Within CCSD(T)//ωB97X-D3(BJ), the gas-phase dissociative ionization e⁻ + TaMeCl2 → TaMeCl⁺ + Cl + 2 e⁻ (remark: not checked against measurements; a ground state's spin is unsure) is found to have a thermochemical threshold energy at 0 K of 12.15 eV.

Within r2SCAN-D4//ωB97X-D3(BJ), the gas-phase dissociative electron attachment e⁻ + OBr2 → BrO + Br⁻ (remark: not checked against measurements) is found to have a thermochemical threshold energy at 0 K of -2.13 eV.

Si–C bond scission by water in the low-k SiOCH cluster model Si(OSiH₃)(OH)₂–CH₃ under aqueous conditions (neat H₂O, 3 added explicit H₂O, direct route other than the lowest-lying one located, no intermediate adduct) was studied in DLPNO-CCSD(T)/CBS//B3LYP-D4 plus ωB97M-V/SMD solvation (remark: this method missed its lab check), where its Gibbs energy barrier at 25 °C (largest rise from the reactants or any minimum reached first) equals 216.3 kJ/mol.

A Ga atom (bonded to 5 O; 3.72 Å from the defect) at an O vacancy (charge 0; the missing O was bonded to 3 In; nearest metals In at 1.6 Å, In at 2.0 Å, In at 2.2 Å, Ga at 3.0 Å and Zn at 3.2 Å) in amorphous InGaZnO_x (In/Ga/Zn molar ratio 4/2/3) was studied in r²SCAN (remark: such values missed their lab check; a learned potential made the glass), where its quadrupole coupling C_Q of ⁷¹Ga equals 17.6 MHz and its field-gradient asymmetry η equals 0.61.

The reaction Cl(surface) + 1/2 F2(g) → F(surface) + 1/2 Cl2(g) on Si(100)-(2×1) passivated with one Cl per dimer atom, in which 0.8 Cl/nm² have been swapped for F (1.18 nm² surface cell) was studied in rev-vdW-DF2//r2SCAN+rVV10 (remark: r2SCAN+rVV10 missed its lab check on metals), where its mean reaction energy (from zero up to this coverage) equals -1.98 eV.

The O_N–Va_Ga pair in hexagonal gallium(III) nitride (charge +1, spin 3/2, about Cs symmetry, nucleus: Ga with 4 N at 1.93 to 1.94 Å, 1.93 Å from the atom with the most spin, mean of 2 alike, the higher in isotropic coupling's size of 2 such) was studied in r2SCAN on HSE06 geometries (remark: a state with opposed spins is lower; the ground state is unsure), where its quadrupole coupling eQVzz/h of ⁶⁹Ga equals 10.6 MHz and its net spin on the atom (in its Voronoi cell) equals -0.006 electrons.

Within r2SCAN+rVV10, a slab model of the orthorhombic Pca21 HfO₂ (001) surface (free-standing, 6 cation layers) (polar axis: c, cell: 1×2 (52 Å²), adsorbates per cell: 2 OH⁻ on the positive face and 2 H⁺ on the negative, doping per cell: 1 Si_Hf, dopant position: outermost cation layer of the negative face) (remark: this method missed its lab check; includes a lasting rearrangement of the host) is found to have a segregation energy from the film's middle (negative if favorable) of -2.190 eV per Si.

Within transition-state theory on ωB97M-V//r2SCAN+rVV10, the reaction Hf-O-H* + Hf(NMe2)4 → Hf-O-Hf(NMe2)3* + HNMe2 (next cycle's ligand exchange; following O-H* + HfCl4 → O-HfCl3* + HCl and then O-HfCl3* + H2O → O-HfCl2(OH)* + HCl and then O-HfCl2(OH)* + H2O → O-HfCl(OH)2* + HCl and then O-HfCl(OH)2* + H2O → O-Hf(OH)3* + HCl; the grafted Hf is bonded to one O and one OH of the surface) on α-cristobalite SiO₂(101) terminated by 4.9 non-geminal single silanol groups per nm² (1.63 nm² surface cell) (remark: r2SCAN+rVV10 missed its lab check on barriers; a lower path may exist; other bonds change too; the products lie above the transition state) is found to have a log10 of the rate constant of crossing the barrier in s⁻¹ (from the adsorbed state, 100 °C) of 11.3, a log10 of the rate constant of crossing the barrier in s⁻¹ (from the adsorbed state, 200 °C) of 11.7, a log10 of the rate constant of crossing the barrier in s⁻¹ (from the adsorbed state, 300 °C) of 12.0 and a log10 of the rate constant of crossing the barrier in s⁻¹ (from the adsorbed state, 400 °C) of 12.2.